DFT results

rev-vdW-DF2 predicts that LuZrFeGe2 [C2/m] (on the lattice of ScZrFeGe2) has a near-Fermi-level density of states (DOS, window half-width ≈ 0.2 eV) of 0.678 states/eV per atom.